First-principles data

| crystal | symmetry | functional | result |
|---|---|---|---|
| BiSn2 | Fmmm | r2SCAN+rVV10 | states at the Fermi level per eV per atom of its element (Sn 5s) 0.093; states at the Fermi level per eV per atom of its element (Sn 5p) 0.34; states at the Fermi level per eV per atom of its element (Bi 6s) 0.035; states at the Fermi level per eV per atom of its element (Bi 6p) 0.48 |
| RuCoCaP2 | I-4m2 | r²SCAN | states at the Fermi level per eV per atom of its element (Ca 3d) 0.31; states at the Fermi level per eV per atom of its element (Co 3d) 0.44; states at the Fermi level per eV per atom of its element (Ru 4d) 0.37; states at the Fermi level per eV per atom of its element (P 3p) 0.24 |
| Ga3RhZr2 | Cm | r²SCAN | states at the Fermi level per eV per atom of its element (Zr 4d) 1.01; states at the Fermi level per eV per atom of its element (Rh 4d) 0.63; states at the Fermi level per eV per atom of its element (Ga 4s) 0.021; states at the Fermi level per eV per atom of its element (Ga 4p) 0.21 |
| Co3O5F | Pmn2_1 | r2SCAN+U | states at the Fermi level per eV per atom of its element (Co 3d) 0.22; states at the Fermi level per eV per atom of its element (O 2p) 0.22; states at the Fermi level per eV per atom of its element (F 2p) 0.012 |
| MgHf | Pmmn | r²SCAN | states at the Fermi level per eV per atom of its element (Hf 5d) 0.77 |
| ZnMg2BaGe | I4mm | r²SCAN | states at the Fermi level per eV per atom of its element (Ba 5d) 0.57; states at the Fermi level per eV per atom of its element (Zn 3d) 0.005; states at the Fermi level per eV per atom of its element (Ge 4s) 0.027; states at the Fermi level per eV per atom of its element (Ge 4p) 0.34 |
| BiZn4Au3Sr2 | P-4m2 | r²SCAN | states at the Fermi level per eV per atom of its element (Sr 4d) 0.61; states at the Fermi level per eV per atom of its element (Au 5d) 0.048; states at the Fermi level per eV per atom of its element (Zn 3d) 0.005; states at the Fermi level per eV per atom of its element (Bi 6s) 0.029; states at the Fermi level per eV per atom of its element (Bi 6p) 0.28 |
| Ga4Co2La3 | C2/m | r²SCAN | states at the Fermi level per eV per atom of its element (La 5d) 0.64; states at the Fermi level per eV per atom of its element (La 4f) 0.096; states at the Fermi level per eV per atom of its element (Co 3d) 0.62; states at the Fermi level per eV per atom of its element (Ga 4s) 0.050; states at the Fermi level per eV per atom of its element (Ga 4p) 0.38 |
| Ag2Mg3Sc | Pmc2_1 | r²SCAN | states at the Fermi level per eV per atom of its element (Sc 3d) 1.45; states at the Fermi level per eV per atom of its element (Ag 4d) 0.037 |
| RuGe2 | C2/m | r²SCAN | states at the Fermi level per eV per atom of its element (Ru 4d) 0.28; states at the Fermi level per eV per atom of its element (Ge 4s) 0.017; states at the Fermi level per eV per atom of its element (Ge 4p) 0.078 |
| Ta3ScMg2N6 | C2/m | r²SCAN | states at the Fermi level per eV per atom of its element (Sc 3d) 0.31; states at the Fermi level per eV per atom of its element (Ta 5d) 0.78; states at the Fermi level per eV per atom of its element (N 2p) 0.14 |
| Mn5Ge3 | C2/c | r²SCAN | states at the Fermi level per eV per atom of its element (Mn 3d) 0.70; states at the Fermi level per eV per atom of its element (Ge 4s) 0.047; states at the Fermi level per eV per atom of its element (Ge 4p) 0.21 |
| Zr5GeBi2 | Pbam | r²SCAN | states at the Fermi level per eV per atom of its element (Zr 4d) 0.88; states at the Fermi level per eV per atom of its element (Ge 4s) 0.017; states at the Fermi level per eV per atom of its element (Ge 4p) 0.13; states at the Fermi level per eV per atom of its element (Bi 6s) 0.006; states at the Fermi level per eV per atom of its element (Bi 6p) 0.081 |
| Al3ZnSc3Si2 | P-62m | r²SCAN | states at the Fermi level per eV per atom of its element (Sc 3d) 0.94; states at the Fermi level per eV per atom of its element (Zn 3d) 0.024; states at the Fermi level per eV per atom of its element (Al 3p) 0.24; states at the Fermi level per eV per atom of its element (Si 3p) 0.22 |
| OsCs6P4 | P6_3mc | r2SCAN+rVV10 | states at the Fermi level per eV per atom of its element (Os 5d) 0.76; states at the Fermi level per eV per atom of its element (P 3p) 0.29 |
| TaNb2Te6 | C2/m | r2SCAN+rVV10 | states at the Fermi level per eV per atom of its element (Ta 5d) 0.70; states at the Fermi level per eV per atom of its element (Nb 4d) 0.57; states at the Fermi level per eV per atom of its element (Te 5s) 0.010; states at the Fermi level per eV per atom of its element (Te 5p) 0.20 |